crystal & symmetry & case & functional & remark & result \\
\hline
Au3Pd4Sc & I4/mmm & (100) surface plane, 4.1 Å thick film & SevenNet-0 (machine-learned potential) & - & surface energy 1.27 J/m2 \\
InLa2Zn & P4/mmm & (110) surface plane, 8.0 Å thick film & HSE06 hybrid DFT & doubtful: it includes the strain energy of another functional's geometry & surface energy 0.85 J/m2 \\
Au2InNi & - & (100)-oriented slab, thickness ≈ 8 Å, indexed as {110} in the underlying tetragonal cell, Al substituted for the outermost In & HSEsol & doubtful & density of states within about 0.2 eV of the Fermi level 0.260 states/eV per atom \\
Al4Co4RuSi & Amm2 & - & PET-OMat-S (machine-learned potential) & - & volume 11.8 Å³/atom \\
AgMg2Ni & Fm-3m & - & PBEsol+DMFT & - & largest lasting moment of a d shell in the paramagnet 0.066 μB; largest instantaneous moment of a d shell 0.854 μB; mass enhancement of the quasiparticles 1.171 \\
CaCoH6Li & - & (110)-oriented slab, thickness ≈ 9 Å, Cl substituted for the outermost H & HSE06 hybrid DFT & - & magnetic moment 0.03 μB/atom \\
Ag2CuMg & I4/mmm & (100) surface plane, 8.0 Å thick film & TM & - & calculated band gap 0.00 eV \\
RbAg3Br6 & P1 & neutral Br vacancy (site 1 of 6), 30-atom cell & r²SCANh & - & calculated widest gap near the Fermi level 2.316 eV; calculated gap between filled and empty levels 0.000 eV \\
Cu2S4SnZn & I-42m & Cd_Cu center, substitution level 1/10 & DFT (PBEsol) & - & substitution energy 0.28 eV \\
MgScZn3 & P21/m & neutral Mg-on-Zn antisite (3-fold site), 40-atom cell & r2SCAN meta-GGA & - & mean outward shift of the defect site's first shell of neighbours 0.064 Å; largest shift of a host atom 0.120 Å \\
BrI2Na3 & I4/mmm & (110) surface plane, 9.4 Å thick film & HSE06 hybrid DFT & - & ionization potential 6.76 eV \\
Ni2Pd9Te & P4/mmm & Mn_Pd center (site 2 of 4), substitution level 1/18 & DFT (PBEsol) & - & density of states within about 0.4 eV of the Fermi level 1.202 states/eV per atom; spin polarisation near the Fermi level -19.92 %; net spin moment of the cell 8.325 μB; largest spin moment on one atom 3.745 μB \\
HfTe6Ti2Zr & Pm & - & PET-OMat-S (machine-learned potential) & - & bulk modulus 45 GPa \\
SiC & - & sheet & SCAN & - & electron affinity 2.36 eV \\
Y2Ir3Rh & R-3m & neutral Ir vacancy, 24-atom cell & rMS-RPBEl & - & density of states within about 0.4 eV of the Fermi level 0.712 states/eV per atom \\
CuInPd2 & I4/mmm & Pd_Cu^{×} center, periodic cell with 32 atoms & r²SCAN+SOC & - & density of states within about 0.4 eV of the Fermi level 0.263 states/eV per atom \\